Simulation summary

At the HSE06 level, Ti2NbSn (space group Cmcm) shows a calculated electronic band gap of 0.0 eV. At the N12-SX level, Br₅Cs₂MoO (space group I4mm, No. 107) (+3% (001) biaxial strain) shows a calculated electronic band gap of 2.3 eV. According to PBEsol, Al₅P₄Sb (space group R3m, No. 160) (+1% (0001) biaxial strain) has a calculated electronic band gap of 0.0 eV. At the HISS level, cinnabar-phase cadmium(II) telluride shows a calculated electronic band gap of 1.3 eV. When CdTe (F-43m) is measured, the band gap is 1.5 eV (bulk). At the LDA level, NaAgFeBr4 (space group P2/m) shows a calculated electronic band gap of 0.0 eV. According to DD-r²SCANH, AlGa₂InP₄ (space group P-42m, No. 111) has a calculated electronic band gap of 2.4 eV. At the HSE03 level, CSi₃Sn₂ (space group Imm2, No. 44) (+1.5% equibiaxial strain in (100), other strain components zero) shows a calculated electronic band gap of 0.0 eV. According to LDA, Cu₄S₃Se₅Si₂Zn₂ (space group P1, No. 1) (applied [001]–[100] shear of +2.25%) has a calculated electronic band gap of 0.9 eV. According to mBEEF, CoPdCu2In (space group P3m1) (remark: not the ground state) has a calculated electronic band gap of 0.0 eV. At the WC level, Mg₂O₄Pb (space group Fd-3m, No. 227) shows a calculated electronic band gap of 0.6 eV. According to HISS, BeCdSeTe (space group Cc, No. 9) has a calculated electronic band gap of 3.0 eV. According to DD-RSH-CAM, HgMgO₂ (space group R-3m, No. 166) (ε_[1-100] = -1%, uniaxial) has a calculated electronic band gap of 4.2 eV.